zincblende GaP, interstitial H atom (Hᵢ), charge 0, spin 1/2, about C3v symmetry, nucleus: P with 4 Ga at 2.36 Å, 5.96 Å from the atom with the most spin, mean of 3 alike
functional: r2SCAN on HSE06 geometries
remark: this charge is never the stable one; the isotropic part lacks core polarization
isotropic ³¹P hyperfine coupling constant: 31.3 MHz
³¹P anisotropic hyperfine coupling constant b (A∥ = a + 2b): 3.91 MHz

initially bare NiAl(110), after adsorbing 17.3 Br per nm², reaction 1/2 Br2(g) → Br(surface), 0.92 nm² cell
functional: rev-vdW-DF2//r2SCAN+rVV10
remark: r2SCAN+rVV10 missed its lab check; a rebuilt layer, which a real surface needn't reach
average reaction energy from zero to this coverage: -1.28 eV
avg. reaction energy, initial coverage 13.0 nm⁻², final coverage as stated: -0.66 eV

gaseous Ag(N2), name: (dinitrogen)silver
functional: binary-encounter-Bethe (BEB) theory on Hartree-Fock orbitals with an ωB97M-V threshold
remark: not checked against measurements; Hartree-Fock's electronic state may differ from DFT's
total electron-impact ionization cross section at 8 eV: 0.240 Å²
total electron-impact ionization cross section at 10 eV: 0.782 Å²
total electron-impact ionization cross section at 12 eV: 1.21 Å²
total electron-impact ionization cross section at 15 eV: 1.82 Å²
total electron-impact ionization cross section at 20 eV: 3.23 Å²
total electron-impact ionization cross section at 30 eV: 5.45 Å²

reaction cyclo[CCCHCHCH]* → CCHCHCHC* on Al/Sc-terminated Al₃Sc(111)
functional: RPBE//rev-vdW-DF2
forward barrier E_a,fwd, referenced to the adsorbed reactant: 1.07 eV